Computed values

Formula	Symmetry	Theory	Result
BaTh(PO4)2	C2/c	r²SCAN	hole mass along the b-axis 4.1 m₀; hole effective mass mh* at 3° from [001] 5.2 m₀; hole eff. mass (3° from bc-plane normal) 28 m₀
Cs2MoS4	Pnma	r2SCAN+rVV10	hole mass along the b-axis 1.6 m₀; effective mass of holes in the c direction 2.5 m₀; effective hole mass parallel to a 7.7 m₀
potassium bismuth oxide K5BiO5	C2/c, #15	r²SCAN	hole mass mh at 10 degrees from [10−1] 8.7 m₀
Na2B2S5	Pnma, #62	r²SCAN	hole mass along the b-axis 1.5 m₀; effective mass of holes in the c direction 4.0 m₀
lithium cobalt iron oxide Li3CoFeO5	C2/m, #12	r2SCAN+U	hole mass along the b-axis 8.4 m₀; hole effective mass at 6 degrees from the direction perpendicular to the ab plane 8.8 m₀; hole effective mass at 6 degrees from the crystallographic a direction 26 m₀
Yb2Cu(SO4)2(TeO3)2	P-1, #2	r²SCAN	effective mass of holes in the c direction 15 m₀
thallium mercury cobalt chloride TlHgCoCl5	C2/c, #15	r2SCAN+U+rVV10	effective mass of holes in the c direction 1.9 m₀; mh* normal to the bc plane 13 m₀; hole mass along the b-axis 17 m₀
MgMnF4	Cmmm	r2SCAN+U	effective hole mass parallel to a 2.4 m₀; effective mass of holes in the c direction 3.8 m₀